Calculations on an O vacancy with 2 H atoms added near the interface between orthorhombic Hf$_{0.5}$Zr$_{0.5}$O$_2$(100) and amorphous SiO$_2$ (5.9 Å into the orthorhombic Hf0.5Zr0.5O2 from interface 1) with TASK (remark: one site in one model; the same calculation in HSE06 missed its lab check) yield a (+2/0) charge transition level above the VBM of orthorhombic Hf$_{0.5}$Zr$_{0.5}$O$_2$ of 2.86 eV, a (0/-1) charge transition level above the VBM of orthorhombic Hf$_{0.5}$Zr$_{0.5}$O$_2$ of 4.48 eV and a (-3/-4) charge transition level above the VBM of orthorhombic Hf$_{0.5}$Zr$_{0.5}$O$_2$ of 5.19 eV.